Simulation summary

(111) surface of germanium with every outermost atom terminated by a single hydrogen atom, etch step (*Ge)GeF3 + H2O(g) → *GeH + GeF3(OH)(g) (H2O breaking the last Ge-Ge back bond; once the site has reacted with 2 HF), supercell cross-section 1.25 nm² | r2SCAN+rVV10 (remark: may include the relief of strain in an etched pit) | length of the newly formed Ge–H bond in the product 1.53 angstrom